Within r2SCAN+U, La$_{3}$Al$_{2}$VO$_{9}$ (lanthanum aluminum vanadium oxide) in #12 is found to have a bulk modulus B$_{0}$ of 204 GPa. Within r2SCAN+rVV10, La4BiAsSe2 in P2/m is found to have a σ$_{abs}$/V for a small spherical nanoparticle in water at λ = 400–700 nm of 10 μm²/μm³ and a σ$_{abs}$/V for a small spherical nanoparticle in water at λ = 700–1350 nm of 16 μm²/μm³.